Relaxed structures from a DFT study of Ni on Ga's site at the Ga core of the Lomer edge dislocation in GaAs (F-43m)

They can include metastable forms and reference structures, such as a clean host or a free molecule. Learned potentials proposed many of the starting structures, and made any amorphous part.

The defect in the dipole's cell (As280Ga279Ni, charge +1), relaxed in r2SCAN:
560
Lattice="19.9079 -20.1493 -2.0116 19.9108 20.1493 1.9971 0 0 16.0337" pbc="T T T"
Ga 19.95 -18.005 -0.009
As 22.047 -16.57 -0.012
As 18.073 -16.512 -0.009
Ga 20.439 -12.251 -0.009
Ga 24.433 -12.287 -0.012
Ga 16.538 -12.133 -0.009
Ga 12.629 -11.976 -0.007
As 26.511 -10.886 -0.011
As 18.529 -10.753 -0.007
As 22.453 -10.815 -0.011
As 10.615 -10.668 -0.008
As 14.628 -10.665 -0.012
Ga 8.665 -6.621 -0.009
Ga 12.57 -6.625 -0.006
Ga 16.502 -6.568 -0.003
Ga 20.364 -6.475 -0.01
Ga 24.375 -6.469 -0.011
Ga 28.467 -6.379 -0.011
Ga 32.584 -6.379 -0.012
As 6.729 -5.223 0.01
As 10.62 -5.206 0.048
As 14.504 -5.224 0.009
As 18.346 -5.032 -0.008
As 22.312 -5.026 -0.009
As 26.353 -4.976 -0.01
As 34.697 -4.976 -0.012
As 30.525 -4.856 -0.01
Ga 9.411 -1.283 0.017
Ga 11.825 -1.282 0.02
Ga 5.561 -0.823 0.007
Ga 15.669 -0.821 0.003
Ga 1.546 -0.744 0
Ga 19.685 -0.743 -0.007
Ga 23.724 -0.699 -0.009
Ga 37.327 -0.699 -0.014
Ga 27.817 -0.622 -0.011
Ga 33.234 -0.622 -0.013
As 19.55 -19.401 1.997
Ga 18.289 -15.093 1.994
Ga 22.258 -15.145 1.993
As 20.329 -13.675 1.994
As 24.349 -13.745 1.989
As 16.473 -13.514 1.994
Ga 18.53 -9.362 1.998
Ga 22.455 -9.369 1.994
Ga 26.5 -9.396 1.993
Ga 10.615 -9.333 2
Ga 14.617 -9.317 1.989
As 8.627 -7.993 1.989
As 12.606 -7.996 1.991
As 16.577 -7.933 2.001
As 20.469 -7.9 1.995
As 24.462 -7.93 1.994
As 28.511 -7.877 1.993
Ga 6.837 -3.858 2.014
Ga 14.396 -3.858 2.013
Ga 18.165 -3.624 2
Ga 22.132 -3.596 1.997
Ga 26.221 -3.52 1.994
Ga 34.83 -3.52 1.993
Ga 30.526 -3.361 1.993
As 8.786 -2.509 2.031
As 12.447 -2.51 2.034
As 5.115 -2.211 2.008
As 16.116 -2.21 2.003
As 20.05 -2.146 1.998
As 24.058 -2.117 1.995
As 36.992 -2.117 1.991
As 28.223 -2.023 1.994
As 32.828 -2.024 1.992
Ga 8.197 1.889 1.994
Ga 13.034 1.891 1.993
Ga 4.057 2.092 2.001
Ga 17.175 2.093 1.995
Ga 21.19 2.145 1.995
Ga 25.128 2.205 1.995
Ga 35.923 2.205 1.99
Ga 28.792 2.681 1.993
Ga 32.259 2.681 1.992
As 10.615 3.098 1.997
As 6.251 3.45 1.991
As 14.981 3.45 1.989
As 19.093 3.579 1.995
As 23.067 3.637 1.994
As 26.769 3.932 1.993
As 34.282 3.932 1.991
As 30.526 4.277 1.993
Ga 8.601 7.718 1.999
Ga 12.632 7.717 1.998
Ga 16.709 7.862 1.997
Ga 20.703 7.898 1.996
Ga 24.603 8.016 1.991
Ga 28.513 8.173 1.992
As 10.617 9.242 2
As 14.63 9.263 1.998
As 18.689 9.333 1.997
As 22.612 9.396 1.995
As 26.513 9.484 1.988
Ga 24.642 13.581 1.997
Ga 16.768 13.68 1.998
Ga 20.778 13.674 1.995
As 18.831 15.124 1.997
As 22.797 15.116 1.996
Ga 10.617 -4.016 2.109
Ga 19.945 -18 4.002
As 22.04 -16.564 4
As 18.069 -16.506 4.001
Ga 20.441 -12.253 4
Ga 24.436 -12.292 3.998
Ga 16.541 -12.137 3.998
Ga 12.631 -11.978 4.002
As 26.512 -10.888 3.998
As 18.533 -10.756 4.001
As 22.456 -10.818 3.998
As 10.615 -10.673 4.004
As 14.632 -10.669 3.994
Ga 8.624 -6.678 4.01
Ga 12.608 -6.677 4.01
Ga 16.505 -6.565 4.005
Ga 20.372 -6.478 4.001
Ga 24.38 -6.47 3.999
Ga 28.469 -6.379 3.998
Ga 32.582 -6.379 3.997
As 6.722 -5.225 4.01
As 14.509 -5.226 4.009
As 18.36 -5.038 4.002
As 22.32 -5.028 4
As 26.357 -4.976 3.998
As 34.693 -4.976 3.996
As 30.525 -4.856 3.997
Ga 9.398 -1.215 4.022
Ga 11.834 -1.214 4.024
Ga 5.546 -0.819 4.011
Ga 15.685 -0.818 4.006
Ga 1.535 -0.741 4.009
Ga 19.697 -0.741 4.002
Ga 23.73 -0.698 4
Ga 37.321 -0.698 3.995
Ga 27.82 -0.621 3.998
Ga 33.231 -0.62 3.996
As 7.741 0.536 4.009
As 13.49 0.538 4.008
As 3.672 0.696 4.008
As 17.559 0.697 4.002
As 21.589 0.748 4.001
As 25.624 0.818 4
As 35.428 0.819 3.995
As 29.282 1.345 3.998
As 31.769 1.345 3.997
Ga 10.616 4.633 4.002
Ga 6.408 4.902 3.998
Ga 14.825 4.902 3.996
Ga 18.883 5.005 3.999
Ga 22.852 5.055 3.998
Ga 26.68 5.306 3.997
Ga 34.372 5.306 3.995
Ga 30.526 5.578 3.996
As 8.582 6.21 4.002
As 12.65 6.21 4.001
As 16.791 6.404 3.998
As 20.813 6.474 3.999
As 24.668 6.635 3.994
As 28.517 6.839 3.996
As 32.535 6.839 3.994
Ga 10.617 10.746 4.004
Ga 14.642 10.753 4.003
Ga 18.687 10.779 4.002
Ga 22.612 10.787 4
Ga 26.526 10.834 3.987
As 16.68 12.219 4.002
As 20.673 12.249 4
As 24.566 12.217 4.001
As 12.631 12.272 4.004
Ga 22.977 16.525 4.004
Ga 19.011 16.553 4.003
As 21.092 18.003 4.002
As 10.615 -5.384 4.053
As 19.55 -19.401 6.006
Ga 18.286 -15.089 6.007
Ga 22.257 -15.144 6.007
As 20.328 -13.674 6.006
As 24.349 -13.744 6.007
As 16.47 -13.508 6.009
Ga 18.535 -9.363 6.006
Ga 22.459 -9.372 6.003
Ga 26.501 -9.396 6.002
Ga 10.615 -9.333 6.009
Ga 14.633 -9.338 6.008
As 8.6 -8.026 6.009
As 12.63 -8.026 6.009
As 16.582 -7.936 6.007
As 20.475 -7.903 6.004
As 24.465 -7.931 6.003
As 28.512 -7.877 6.002
Ga 10.615 -4.012 6.01
Ga 6.84 -3.859 6.009
Ga 14.392 -3.859 6.008
Ga 18.167 -3.624 6.005
Ga 22.134 -3.597 6.004
Ga 26.223 -3.52 6.002
Ga 34.828 -3.521 6
Ga 30.526 -3.362 6.001
As 8.787 -2.507 6.007
As 12.444 -2.508 6.009
As 5.115 -2.214 6.011
As 16.116 -2.213 6.006
As 20.053 -2.147 6.005
As 24.061 -2.117 6.004
As 36.989 -2.117 5.999
As 28.224 -2.023 6.003
As 32.827 -2.023 6.001
Ga 8.182 1.925 6.009
Ga 13.049 1.925 6.008
Ga 4.049 2.1 6.012
Ga 17.183 2.101 6.006
Ga 21.195 2.149 6.005
Ga 25.131 2.207 6.004
Ga 35.921 2.208 5.999
Ga 28.793 2.683 6.002
Ga 32.259 2.683 6.001
As 10.615 3.109 6.009
As 6.236 3.47 6.009
As 14.995 3.47 6.008
As 19.099 3.585 6.006
As 23.072 3.642 6.005
As 26.77 3.936 6.002
As 34.281 3.936 6
As 30.526 4.281 6.002
Ga 8.601 7.715 6.009
Ga 12.633 7.715 6.008
Ga 16.705 7.856 6.007
Ga 20.701 7.896 6.004
Ga 24.6 8.013 5.997
Ga 28.51 8.171 6.001
As 10.616 9.24 6.008
As 14.629 9.261 6.007
As 18.685 9.33 6.006
As 22.609 9.394 6.003
As 26.51 9.481 5.992
Ga 24.638 13.585 6.006
Ga 16.763 13.678 6.007
Ga 20.769 13.671 6.006
As 18.821 15.121 6.006
As 22.782 15.111 6.006
Ga 19.949 -18.003 8.011
As 22.046 -16.569 8.011
As 18.072 -16.509 8.011
Ga 20.44 -12.251 8.01
Ga 24.433 -12.286 8.009
Ga 16.54 -12.134 8.018
Ga 12.631 -11.977 8.014
As 26.511 -10.886 8.008
As 18.531 -10.754 8.011
As 22.453 -10.814 8.009
As 10.615 -10.672 8.014
As 14.63 -10.666 8.023
Ga 8.623 -6.678 8.008
Ga 12.607 -6.677 8.008
Ga 16.504 -6.565 8.008
Ga 20.372 -6.478 8.008
Ga 24.38 -6.47 8.007
Ga 28.469 -6.379 8.006
Ga 32.582 -6.379 8.005
As 10.614 -5.384 7.966
As 6.721 -5.225 8.008
As 14.508 -5.225 8.007
As 18.359 -5.038 8.009
As 22.32 -5.028 8.008
As 26.357 -4.976 8.007
As 34.693 -4.976 8.005
As 30.525 -4.856 8.005
Ga 9.397 -1.213 7.991
Ga 11.833 -1.214 7.993
Ga 5.545 -0.819 8.011
Ga 15.684 -0.818 8.007
Ga 1.534 -0.741 8.015
Ga 19.697 -0.741 8.009
Ga 23.73 -0.698 8.008
Ga 37.32 -0.698 8.003
Ga 27.82 -0.62 8.007
Ga 33.231 -0.62 8.005
As 7.74 0.538 8.009
As 13.49 0.537 8.008
As 3.672 0.697 8.015
As 17.559 0.697 8.009
As 21.589 0.748 8.009
As 25.624 0.819 8.009
As 35.428 0.82 8.003
As 29.282 1.345 8.006
As 31.769 1.346 8.005
Ga 10.616 4.633 8.015
Ga 6.407 4.904 8.02
Ga 14.825 4.903 8.018
Ga 18.883 5.005 8.012
Ga 22.855 5.059 8.009
Ga 26.68 5.307 8.007
Ga 34.372 5.308 8.005
Ga 30.526 5.581 8.006
As 8.582 6.21 8.016
As 12.65 6.21 8.015
As 16.791 6.404 8.016
As 20.813 6.475 8.011
As 24.671 6.641 8.008
As 28.516 6.841 8.007
As 32.536 6.841 8.006
Ga 10.617 10.746 8.013
Ga 14.64 10.753 8.012
Ga 18.683 10.777 8.011
Ga 22.606 10.787 8.008
Ga 26.508 10.811 8.007
As 16.676 12.217 8.011
As 20.666 12.246 8.009
As 24.56 12.214 8.007
As 12.63 12.272 8.012
Ga 22.975 16.524 8.009
Ga 19.008 16.552 8.01
As 21.089 18.002 8.009
Ga 10.614 -4.013 9.909
As 19.558 -19.406 10.016
Ga 18.289 -15.092 10.016
Ga 22.258 -15.143 10.014
As 20.328 -13.674 10.014
As 24.349 -13.743 10.013
As 16.472 -13.514 10.02
Ga 18.529 -9.361 10.015
Ga 22.453 -9.367 10.013
Ga 26.499 -9.394 10.012
Ga 10.615 -9.332 10.018
Ga 14.614 -9.314 10.029
As 8.625 -7.995 10.028
As 12.602 -7.991 10.03
As 16.575 -7.932 10.013
As 20.467 -7.898 10.015
As 24.462 -7.929 10.012
As 28.51 -7.876 10.011
Ga 6.836 -3.858 10.004
Ga 14.394 -3.858 10.003
Ga 18.164 -3.624 10.011
Ga 22.131 -3.596 10.012
Ga 26.221 -3.52 10.01
Ga 34.83 -3.52 10.008
Ga 30.526 -3.361 10.009
As 8.783 -2.507 9.98
As 12.445 -2.509 9.983
As 5.114 -2.211 10.014
As 16.116 -2.21 10.01
As 20.05 -2.146 10.013
As 24.058 -2.117 10.012
As 36.991 -2.117 10.008
As 28.223 -2.023 10.011
As 32.828 -2.023 10.009
Ga 8.196 1.892 10.024
Ga 13.034 1.891 10.023
Ga 4.056 2.093 10.022
Ga 17.175 2.093 10.016
Ga 21.192 2.147 10.014
Ga 25.129 2.206 10.013
Ga 35.923 2.207 10.008
Ga 28.792 2.683 10.011
Ga 32.259 2.683 10.01
As 10.615 3.099 10.02
As 14.982 3.45 10.026
As 6.249 3.452 10.027
As 19.094 3.58 10.017
As 23.069 3.64 10.014
As 26.769 3.934 10.012
As 34.281 3.935 10.01
As 30.526 4.28 10.01
Ga 8.601 7.718 10.019
Ga 12.632 7.718 10.018
Ga 16.708 7.862 10.018
Ga 20.702 7.898 10.015
Ga 24.601 8.014 10.018
Ga 28.51 8.172 10.013
As 10.616 9.242 10.018
As 14.63 9.263 10.017
As 18.687 9.334 10.017
As 22.61 9.395 10.013
As 26.51 9.481 10.021
Ga 24.637 13.585 10.009
Ga 16.763 13.679 10.016
Ga 20.769 13.671 10.014
As 18.821 15.121 10.014
As 22.781 15.111 10.012
Ga 19.95 -18.003 12.018
As 22.046 -16.568 12.017
As 18.073 -16.511 12.018
Ga 20.439 -12.25 12.018
Ga 24.433 -12.287 12.016
Ga 16.538 -12.133 12.023
Ga 12.628 -11.976 12.023
As 26.511 -10.886 12.015
As 18.529 -10.753 12.019
As 22.453 -10.815 12.016
As 10.615 -10.668 12.025
As 14.628 -10.665 12.027
Ga 8.659 -6.624 12.026
Ga 12.565 -6.619 12.028
Ga 16.499 -6.568 12.017
Ga 20.363 -6.474 12.02
Ga 24.374 -6.468 12.017
Ga 28.466 -6.378 12.015
Ga 32.583 -6.379 12.014
As 6.725 -5.223 12.008
As 10.609 -5.204 11.969
As 14.502 -5.222 12.007
As 18.344 -5.032 12.019
As 22.311 -5.025 12.017
As 26.353 -4.975 12.015
As 34.697 -4.976 12.013
As 30.525 -4.856 12.013
Ga 9.407 -1.279 11.993
Ga 11.821 -1.281 11.996
Ga 5.56 -0.823 12.015
Ga 15.669 -0.822 12.01
Ga 1.545 -0.743 12.024
Ga 19.686 -0.742 12.016
Ga 23.724 -0.699 12.016
Ga 37.326 -0.698 12.012
Ga 27.818 -0.621 12.015
Ga 33.233 -0.621 12.013
As 7.757 0.492 12.037
As 13.472 0.49 12.037
As 3.681 0.688 12.028
As 17.549 0.688 12.023
As 21.582 0.744 12.019
As 25.62 0.816 12.018
As 35.431 0.817 12.012
As 29.282 1.343 12.014
As 31.769 1.344 12.013
Ga 10.616 4.631 12.022
Ga 6.407 4.905 12.024
Ga 14.826 4.904 12.022
Ga 18.883 5.006 12.019
Ga 22.852 5.056 12.019
Ga 26.68 5.306 12.017
Ga 34.371 5.307 12.015
Ga 30.526 5.578 12.015
As 8.583 6.21 12.023
As 12.649 6.21 12.022
As 16.791 6.405 12.021
As 20.813 6.475 12.019
As 24.668 6.635 12.02
As 28.517 6.839 12.017
As 32.535 6.839 12.016
Ga 10.617 10.748 12.022
Ga 14.642 10.755 12.021
Ga 18.688 10.781 12.021
Ga 22.611 10.788 12.017
Ga 26.525 10.833 12.028
As 16.679 12.219 12.021
As 24.565 12.217 12.014
As 12.631 12.273 12.021
As 20.673 12.25 12.02
Ga 22.977 16.525 12.015
Ga 19.011 16.553 12.018
As 21.091 18.003 12.017
As 19.558 -19.407 14.02
Ga 18.289 -15.093 14.022
Ga 22.258 -15.143 14.02
As 20.328 -13.674 14.021
As 24.349 -13.743 14.018
As 16.472 -13.515 14.024
Ga 18.527 -9.361 14.023
Ga 22.453 -9.368 14.02
Ga 26.499 -9.395 14.019
Ga 10.615 -9.32 14.026
Ga 14.608 -9.307 14.024
As 8.628 -7.975 14.026
As 12.602 -7.974 14.026
As 16.573 -7.929 14.024
As 20.466 -7.9 14.021
As 24.461 -7.93 14.019
As 28.51 -7.876 14.019
Ni 10.616 -4.314 14.025
Ga 6.948 -3.91 14.025
Ga 14.283 -3.91 14.026
Ga 18.09 -3.628 14.022
Ga 22.1 -3.596 14.021
Ga 26.21 -3.521 14.019
Ga 34.841 -3.521 14.017
Ga 30.526 -3.365 14.018
As 9.025 -2.671 14.019
As 12.206 -2.67 14.025
As 5.237 -2.22 14.028
As 15.993 -2.218 14.023
As 19.993 -2.152 14.022
As 24.036 -2.12 14.021
As 37.013 -2.12 14.016
As 28.216 -2.025 14.019
As 32.834 -2.025 14.017
Ga 8.191 1.898 14.027
Ga 13.04 1.898 14.025
Ga 4.056 2.096 14.029
Ga 17.176 2.096 14.023
Ga 21.19 2.146 14.022
Ga 25.128 2.205 14.021
Ga 35.923 2.206 14.016
Ga 28.792 2.681 14.019
Ga 32.259 2.68 14.018
As 10.615 3.099 14.026
As 6.247 3.455 14.026
As 14.984 3.455 14.024
As 19.094 3.581 14.023
As 23.068 3.638 14.022
As 26.77 3.932 14.02
As 34.281 3.932 14.018
As 30.526 4.277 14.019
Ga 8.601 7.718 14.026
Ga 12.632 7.717 14.025
Ga 16.708 7.862 14.024
Ga 20.703 7.898 14.023
Ga 24.602 8.016 14.023
Ga 28.513 8.173 14.021
As 10.616 9.242 14.026
As 14.63 9.263 14.025
As 18.688 9.333 14.024
As 22.612 9.396 14.021
As 26.512 9.484 14.027
Ga 24.64 13.581 14.017
Ga 16.768 13.68 14.025
Ga 20.777 13.674 14.025
As 18.83 15.124 14.023
As 22.795 15.117 14.022
As 7.759 0.488 16.014
As 13.473 0.492 16.013
As 3.682 0.687 16.028
As 17.549 0.688 16.023
As 21.581 0.743 16.023
As 25.62 0.816 16.024
As 35.431 0.816 16.019
As 29.282 1.342 16.023
As 31.769 1.343 16.022
Ga 10.616 4.631 16.029
Ga 6.407 4.904 16.029
Ga 14.826 4.904 16.027
Ga 18.883 5.006 16.026
Ga 22.852 5.056 16.025
Ga 26.68 5.305 16.023
Ga 34.371 5.305 16.021
Ga 30.526 5.577 16.023
As 8.583 6.21 16.029
As 12.649 6.21 16.028
As 16.791 6.406 16.027
As 20.813 6.475 16.026
As 24.668 6.634 16.024
As 28.517 6.837 16.023
As 32.535 6.838 16.022
Ga 10.617 10.747 16.03
Ga 14.642 10.754 16.028
Ga 18.688 10.78 16.027
Ga 22.614 10.789 16.025
Ga 26.533 10.842 16.024
As 16.68 12.219 16.028
As 20.674 12.249 16.026
As 24.568 12.22 16.024
As 12.631 12.273 16.029
Ga 23.051 16.521 16.026
Ga 19.042 16.553 16.027
As 21.148 17.996 16.026
